Calculated properties

When Pb3O2(TeO3) (Cmc2_1, orthorhombic) is calculated with r2SCAN+rVV10, the electrons per atom (filled shells, Pb 6s) is 1.7, the band centre from the valence band top (filled shells, Pb 6s) is -5.75 eV, the electrons per atom (filled shells, Pb 6p) is 1.1, the band centre from the valence band top (filled shells, Pb 6p) is -2.63 eV, the electrons per atom (filled shells, Te 5s) is 1.3 and the band centre from the valence band top (filled shells, Te 5s) is -8.54 eV.
When C11H14N4O7 (P-1, triclinic) is calculated with r2SCAN+rVV10, the electrons per atom (filled shells, N 2p) is 2.3 and the band centre from the valence band top (filled shells, N 2p) is -7.64 eV.
We ran DFT (r2SCAN) on Ba3Zn4Sn2 (C2/m, monoclinic) and found that its electrons per atom (filled shells, Ba 5p) is 6.0, its band centre from the Fermi level (filled shells, Ba 5p) is -13.89 eV, its electrons per atom (filled shells, Zn 3d) is 10, its band centre from the Fermi level (filled shells, Zn 3d) is -7.30 eV, its electrons per atom (filled shells, Sn 5s) is 1.7 and its band centre from the Fermi level (filled shells, Sn 5s) is -6.98 eV.
When C16H20N2O (C2, monoclinic) is calculated with r2SCAN+rVV10, the electrons per atom (filled shells, C 2p) is 2.9, the band centre from the valence band top (filled shells, C 2p) is -4.86 eV, the electrons per atom (filled shells, H 1s) is 0.7, the band centre from the valence band top (filled shells, H 1s) is -5.81 eV, the electrons per atom (filled shells, O 2p) is 4.7 and the band centre from the valence band top (filled shells, O 2p) is -3.29 eV.
We ran r2SCAN+rVV10 on ordered In0.5Al0.5Te (I4/mcm, tetragonal) and found that its electrons per atom (filled shells, Te 5p) is 4.4 and its band centre from the valence band top (filled shells, Te 5p) is -2.81 eV.
When TlGaUBr6 (P-31c) is calculated with r2SCAN+U, the electrons per atom (filled shells, Tl 6s) is 2.0, the band centre from the valence band top (filled shells, Tl 6s) is -4.29 eV, the electrons per atom (filled shells, Tl 6p) is 0.7, the electrons per atom (filled shells, Ga 4s) is 2.0, the band centre from the valence band top (filled shells, Ga 4s) is -3.05 eV and the electrons per atom (filled shells, Ga 4p) is 0.9.
When Ag6IrCl12 (R-3, rhombohedral) is calculated with r2SCAN+rVV10, the electrons per atom (filled shells, Ag 4d) is 9.7, the band centre from the Fermi level (filled shells, Ag 4d) is -2.72 eV, the electrons per atom (filled shells, Ir 5d) is 7.2, the band centre from the Fermi level (filled shells, Ir 5d) is -3.00 eV, the electrons per atom (filled shells, Cl 3p) is 5.4 and the band centre from the Fermi level (filled shells, Cl 3p) is -3.16 eV.
We ran r2SCAN+rVV10 on ZnInSb (Pnma, orthorhombic) and found that its electrons per atom (filled shells, Zn 3d) is 10, its band centre from the Fermi level (filled shells, Zn 3d) is -7.65 eV, its electrons per atom (filled shells, In 5s) is 1.7, its band centre from the Fermi level (filled shells, In 5s) is -4.32 eV, its electrons per atom (filled shells, In 5p) is 1.6 and its electrons per atom (filled shells, Sb 5s) is 1.7.
We ran r2SCAN+rVV10 on K6SBr2Cl2 (C2/m, monoclinic) and found that its electrons per atom (filled shells, K 3p) is 6.0, its band centre from the valence band top (filled shells, K 3p) is -13.44 eV, its electrons per atom (filled shells, S 3p) is 5.5, its band centre from the valence band top (filled shells, S 3p) is -0.09 eV, its electrons per atom (filled shells, Br 4p) is 5.8 and its band centre from the valence band top (filled shells, Br 4p) is -2.63 eV.
When Y2PtTe (R-3m, rhombohedral) is calculated with r2SCAN+rVV10, the electrons per atom (filled shells, Y 4d) is 2.0, the band centre from the Fermi level (filled shells, Y 4d) is -2.90 eV, the electrons per atom (filled shells, Pt 5d) is 9.0, the band centre from the Fermi level (filled shells, Pt 5d) is -3.71 eV, the electrons per atom (filled shells, Te 5s) is 1.7 and the band centre from the Fermi level (filled shells, Te 5s) is -11.90 eV.
We ran r2SCAN+rVV10 on NaTlBeI4 (P21/m) and found that its electrons per atom (filled shells, Tl 6s) is 2.0, its band centre from the valence band top (filled shells, Tl 6s) is -4.00 eV, its electrons per atom (filled shells, Tl 6p) is 0.9, its electrons per atom (filled shells, I 5p) is 5.3 and its band centre from the valence band top (filled shells, I 5p) is -1.45 eV.
When La4Ti9Si4O30 (C2/m, monoclinic) is calculated with r2SCAN+U, the electrons per atom (filled shells, La 5d) is 1.1, the band centre from the Fermi level (filled shells, La 5d) is -5.97 eV, the electrons per atom (filled shells, La 4f) is 0.2, the band centre from the Fermi level (filled shells, La 4f) is -4.95 eV, the electrons per atom (filled shells, Ti 3d) is 2.0 and the band centre from the Fermi level (filled shells, Ti 3d) is -5.22 eV.
We ran r2SCAN+rVV10 on PuIBrF (R3m, rhombohedral) and found that its electrons per atom (filled shells, Br 4p) is 5.3, its band centre from the valence band top (filled shells, Br 4p) is -3.21 eV, its electrons per atom (filled shells, F 2p) is 5.5 and its band centre from the valence band top (filled shells, F 2p) is -6.48 eV.
We ran r2SCAN+rVV10 on Na3AmSb2 (P-3m1, trigonal) and found that its electrons per atom (filled shells, Am 6d) is 1.9, its electrons per atom (filled shells, Am 5f) is 6.7, its band centre from the Fermi level (filled shells, Am 5f) is -0.56 eV, its electrons per atom (filled shells, Sb 5s) is 1.6, its band centre from the Fermi level (filled shells, Sb 5s) is -8.39 eV and its electrons per atom (filled shells, Sb 5p) is 4.1.
We ran DFT (r2SCAN) on Ag2InAl (C2/m) and found that its electrons per atom (filled shells, Al 3p) is 2.3 and its band centre from the Fermi level (filled shells, Al 3p) is -3.83 eV.
We ran DFT (r2SCAN) on Rb2Na2CmO4 (C2/m, monoclinic) and found that its electrons per atom (filled shells, O 2p) is 5.1 and its band centre from the valence band top (filled shells, O 2p) is -1.98 eV.